Calculated properties

- S in P3₁21, trigonal: PBEsol+D3 bulk modulus B_0 23 GPa [experiment: S (orthorhombic, Fddd): bulk modulus = 7.7 GPa]
- Fe₇GdLu₂Si₂ in P6₃/mmc, hexagonal: PBE+U a-axis lattice constant 5.130 Å, cell length c 15.66 Å
- In₂Mg₂O₅ in P6₃/mmc, hexagonal, (112̄0) plane strained biaxially by +1%: r²SCAN total energy per atom referenced to zero strain 1.349 meV atom⁻¹, mean in-plane stress (negative in compression) 1.849 GPa
- Cs2BrI in P4/mmm: HSE theoretical band gap 5.09 eV
- Ta₃CrV₂C₆ in C2/m, monoclinic, (100) plane strained biaxially by +2.4%: GGA-PBEsol average volume per atom 10.2 Å³/atom
- Ni₃Co₅SiGe₃ in P3m1, trigonal: PET-OMat-S (machine-learned potential) bulk modulus B_0 165 GPa
- SnVS₄ in C2/m, monoclinic, uniaxial strain ∥ [001]: +0.8%: PBE+D3(BJ) a-axis lattice constant 12.45 Å, cell parameter along the b axis 3.443 Å, cell length c 6.314 Å, ρ_calc 4.219 g/cm3, mean nearest-neighbour distance 2.409 Å, minimum first-shell distance around V 2.366 Å
- 2H-WSe₂, (0001) plane strained biaxially by -2.25%: rev-vdW-DF2 total energy per atom referenced to zero strain 15.44 meV atom⁻¹, mean in-plane stress (negative in compression) -5.442 GPa